Computed values

sodium barium chromium fluoride (NaBaCrF6) (P312, no. 149) | HSE06 | computed band gap E_g: 5.95 eV
sodium iron sulfide (Na3Fe2S4) (Pnma, no. 62) | HSE06 | computed band gap E_g: 2.63 eV
YSc2Ir9 (R-3m) | HSE06 | computed band gap E_g: 0.00 eV
calcium aluminum arsenide (Ca3Al2As4) (Pnnm, no. 58) | r2SCAN | computed band gap E_g: 1.18 eV
calcium gold fluoride (CaAuF6) (P-1, no. 2) | HSE06 | computed band gap E_g: 2.48 eV
lanthanum manganese iron oxide (LaMnFeO5) (Pbam, no. 55) | HSE06 | computed band gap E_g: 2.24 eV
holmium silver sulfide (HoAgS2) (P41212, no. 92) | r2SCAN (remark: 4f levels left out) | computed band gap E_g: 2.04 eV
lithium holmium thulium sulfide (Li4HoTm3S8) (R-3m, no. 166) | r2SCAN (remark: 4f levels left out) | computed band gap E_g: 2.42 eV
potassium silver ytterbium chloride (K2AgYbCl6) (R-3m, no. 166) | HSE06 | computed band gap E_g: 2.55 eV
barium calcium niobium oxide (Ba5Ca2Nb3O15) (I4/m, no. 87) | HSE06 | computed band gap E_g: 0.00 eV
EuYGe2O7 (C2) | r2SCAN | computed band gap E_g: 0.63 eV
RbNa2O4 (P1, no. 1) | HSE06 | computed band gap E_g: 0.11 eV
cobalt iron aluminum sulfide (CoFeAlS4) (P4122, no. 91) | HSE06 | computed band gap E_g: 2.09 eV
indium chloride (InCl5) (P2/m, no. 10) | HSE06 | computed band gap E_g: 3.16 eV
LiGaPO4F (P-1, no. 2) | HSE06 | computed band gap E_g: 6.67 eV
scandium vanadium oxide (ScV2O6) (Cm, no. 8) | HSE06 | computed band gap E_g: 1.99 eV
barium zinc neptunium oxide (Ba3Zn2NpO9) (P-3m1, no. 164) | HSE06 | computed band gap E_g: 0.00 eV
francium potassium hydride (FrK2H3) (P-3m1, no. 164) | HSE06 | computed band gap E_g: 3.26 eV
magnesium manganese tin oxide (MgMnSnO4) (Imma, no. 74) | HSE06 | computed band gap E_g: 2.88 eV
Au8Zn2Sn (C2/m) | HSE06 | computed band gap E_g: 0.00 eV
lithium thallium protactinium sulfide (LiTl2PaS4) (P2/m, no. 10) | HSE06 | computed band gap E_g: 1.76 eV
calcium cobalt arsenide (CaCoAs2) (P4/nmm, no. 129) | r2SCAN | computed band gap E_g: 0.00 eV
barium lanthanum manganese selenide (BaLa2MnSe5) (I4/mcm, no. 140) | HSE06 | computed band gap E_g: 1.66 eV
potassium pentafluorotellurate (Pbcm, no. 57) | r2SCAN | computed band gap E_g: 5.95 eV